At the PBEsol level, V12Fe5B2 (Cmmm) shows a volume of 11.3 Å³ per atom.
According to r²SCAN, Zn11Cu3Mg4 (C2/m) has a magnetic moment of 0.00 μB per atom.
At the r²SCAN+rVV10 level, SnSiTe3 (P-31m) shows a magnetic moment of 0.00 μB per atom.
According to r²SCAN+U, Tc4Ta4Cu6LaO24 (P23) has a calculated minimum direct energy gap of 0.24 eV.